Computed values

Ta4NbFe in C2/m by PBEsol -> energy of mixing from Ta5Fe and Nb5Fe in the C2/m structure -20.83 meV/atom, Poisson's ratio (Hill average) 0.340, longitudinal speed of sound in a polycrystal 4.630 km/s, transverse speed of sound in a polycrystal 2.279 km/s, elastic Debye temperature 300.6 K